First-principles data

r²SCAN run on HfGe2 (hafnium germanide) (space group P6222) finished: imaginary part of the dielectric constant due to interband transitions at 3 eV = 17, imaginary part of the dielectric constant due to interband transitions at 5 eV = 13
r²SCAN+rVV10 run on C10H15NO2S (space group P21) finished: occupation n_2p per C atom = 3.0, DOS-weighted average of E − E_VBM over occupied C 2p states = -3.41 eV, occupation n_1s per H atom = 0.7, DOS-weighted average of E − E_VBM over occupied H 1s states = -4.19 eV, occupation n_2p per O atom = 4.8, DOS-weighted average of E − E_VBM over occupied O 2p states = -2.59 eV
r²SCAN run on CuHfSnS4 (copper hafnium tin sulfide) (space group Imma) finished: calculated band gap including spin-orbit coupling = 0.00 eV
r²SCAN shifted to the HSE06 gap run on KCuNpS3 (potassium copper neptunium sulfide) (space group Cmcm) finished: refractive index along the a axis at 589 nm = 3.37, n (E ∥ b, λ = 589 nm) = 2.35, c-axis refractive index at 589 nm = 3.21
r²SCAN run on intermetallic YAgHgCd (space group F-43m) finished: mean net atomic charge of Y from Bader analysis = 1.67 e, mean net atomic charge of Ag from Bader analysis = -0.70 e, mean net atomic charge of Hg from Bader analysis = -0.96 e, mean net atomic charge of Cd from Bader analysis = 0.00 e
r²SCAN+U run on Sr3LaBiCu2HgO10 (space group P1) finished: unsigned quadrupole coupling constant (QCC) of Bi = 441 MHz, highest pure quadrupole resonance frequency of bismuth = 71.5 MHz
r²SCAN run on intermetallic Ca3Au2In3 (space group P-62m) finished: abs. cross section per particle volume (small sphere in water, 400–700 nm) = 28 μm²/μm³, abs. cross section per particle volume (small sphere in water, 700–1350 nm) = 4.2 μm²/μm³
r²SCAN+rVV10 run on RbInICl (space group R3m) finished: electron effective mass m* = 0.39 mₑ
r²SCAN run on intermetallic Sr2PdPt (space group P4/mmm) finished: width of the hyperbolic region = 0.00 eV, interband ε2 averaged over 800–2500 nm = 29
r²SCAN run on Zr3NbC2N2 (space group R-3m) finished: mean net atomic charge of Zr from Bader analysis = 2.01 e, mean net atomic charge of Nb from Bader analysis = 1.82 e, mean net atomic charge of C from Bader analysis = -1.99 e, mean net atomic charge of N from Bader analysis = -1.94 e
r²SCAN run on Sc2PdZn6 (space group C2/m) finished: avg. Bader vol. (Sc) = 12.2 Å³, avg. Bader vol. (Pd) = 22.1 Å³, avg. Bader vol. (Zn) = 16.5 Å³
r²SCAN+U+rVV10 run on MnNbOF5·4H2O (space group P21) finished: formation energy per atom = -1.93 eV per atom
r²SCAN run on Bi2IrO6 (bismuth iridium oxide) (space group P42/mnm) finished: avg. Bader vol. (Bi) = 16.7 Å³, avg. Bader vol. (Ir) = 11.6 Å³, avg. Bader vol. (O) = 13.6 Å³
r²SCAN run on Sc4C2TeS (space group P-6m2) finished: unscreened plasma frequency = 2.83 eV, root-mean-square Fermi velocity = 5.44 ×10⁵ m/s, ρλ = 35.9 ×10⁻¹⁶ Ω m², min. plasma freq. = 0.39 eV, ħω_p (max) = 3.45 eV, ρ × λ (best axis) = 24.2 ×10⁻¹⁶ Ω m²
r²SCAN+U run on ZnMn2F6 (space group P42/mnm) finished: Neel temperature = 13 K, magnetic transition temperature (MFA) = 30 K, Curie–Weiss temperature = -30 K, energy span of the magnon dispersion = 3.1 meV, largest spin-wave velocity = 1.2 km/s, lowest spin-wave speed c_min = 0.06 km/s
r²SCAN run on Na6WP4 (sodium tungsten phosphide) (space group P63mc) finished: mean net atomic charge of Na from Bader analysis = 0.83 e, mean net atomic charge of W from Bader analysis = 1.06 e, mean net atomic charge of P from Bader analysis = -1.51 e